- BaAc2Al2TiO9 (P3m1): r2SCAN meta-GGA magnetic moment per atom 0.00 μB/atom
- L12 InAg3: r2SCAN meta-GGA magnetic moment per atom 0.00 μB/atom
- tetragonal TcNbO6 (No. 113): r2SCAN+rVV10 magnetic moment per atom 0.00 μB/atom
- tetragonal BeMoTi2 (No. 123): r2SCAN meta-GGA magnetic moment per atom 0.00 μB/atom
- orthorhombic AgLaSe (No. 62): r2SCAN meta-GGA magnetic moment per atom 0.00 μB/atom
- orthorhombic Cd6S6HCl (No. 26): HSE06+D3 magnetic moment per atom 0.00 μB/atom
- orthorhombic HgPt4La (No. 65): r2SCAN meta-GGA magnetic moment per atom 0.00 μB/atom
- orthorhombic SnCoHo (No. 62): r2SCAN meta-GGA (remark: 4f moments left out) magnetic moment per atom 0.00 μB/atom